{"compound": "AlGaS3", "space_group": "R3c, #161", "method": "mBJ", "hole mass (harmonic mean over directions) [m_e]": 0.749}
{"compound": "B6N5P", "space_group": "R32, #155", "method": "rVV10", "hole mass (harmonic mean over directions) [m_e]": 0.472, "shear modulus (Hill average) [GPa]": 70.56, "Young's modulus (Hill average) [GPa]": 175.8, "elastic constant C11 [GPa]": 702.8, "elastic constant C12 [GPa]": 181.5}